Calculated properties

At the DFT-PBEsol level, rhombohedral AgLiO6Ta2 (space group #155) shows an effective mass of electrons of 0.59 m0.

At the rSCAN level, monoclinic AgGeNaS3 (space group #4) shows an effective mass of electrons of 0.31 m0.

At the DFT-r2SCAN level, monoclinic ordered Ga0.25Al0.75As (space group #9) (remark: doubtful) shows an effective mass of electrons of 0.35 m0.

At the DFT-PBE level, triclinic RbS4Sb2 (space group #2) shows an effective mass of electrons of 0.78 m0.

At the WC level, orthorhombic AlInS4Sr (space group #40) shows an effective mass of electrons of 0.34 m0.

At the TASK level, monoclinic Ge4O16Si2SnZr (space group #8) shows an effective mass of electrons of 0.39 m0.

At the DFT-PBEsol level, Sc4In2Al3GaN10 (space group Cm) (remark: doubtful) shows an effective mass of electrons of 0.39 m0.

According to vdW-DF-cx, orthorhombic InN6Sc5 (space group #65) has an effective mass of electrons of 0.27 m0.

According to DFT-r2SCAN, CaPbTi2O6 (space group Pmm2) (remark: doubtful) has an effective mass of electrons of 0.88 m0.

At the PBE+D3(BJ) level, monoclinic HfSSe (space group #12) shows an effective mass of electrons of 0.51 m0.

At the PBE+D3(BJ) level, a nanosheet of 4H-cadmium iodide (3-layer-thick film) shows an effective mass of electrons of 0.44 m0.

At the DFT-PBE level, monoclinic S5Se2TeZn8 (space group #6) shows an effective mass of electrons of 0.14 m0.

According to DFT-PBE, rhombohedral MgGeO3 (magnesium metagermanate) (space group #155) has an effective mass of electrons of 0.29 m0.

According to rev-vdW-DF2, a nanosheet of monoclinic ordered SnS1.5Se0.5 (space group #8) (2-layer-thick film) (remark: doubtful) has an effective mass of electrons of 0.38 m0.

According to PBE+D3(BJ), rhombohedral BiSSbTe2 (space group #160) has an effective mass of electrons of 0.24 m0.

At the RPBE level, a nanosheet of Al4Ga2S3Se3 (remark: doubtful) shows an effective mass of electrons of 0.54 m0.